DFT results

hexagonal TiNiAs (P6₃/mmc, hexagonal), on the lattice of HfNiAs
functional: HSE12s
calculated band-gap energy: 0.00 eV

rhombohedral ordered Mg₀.₇₅Zn₀.₂₅Se (R3̄m, rhombohedral)
functional: PET-OMat-S (machine-learned potential)
remark: without LO-TO splitting
maximum zone-center phonon frequency (no LO-TO splitting): 320 1/cm

cubic Y₄As₃N (Pm3̄m, cubic)
functional: GGA-PBEsol
volume per atom: 21.6 A^3/atom

trigonal Ge₆SiC (P3m1, trigonal)
functional: MS0
formation energy: 0.35 eV/atom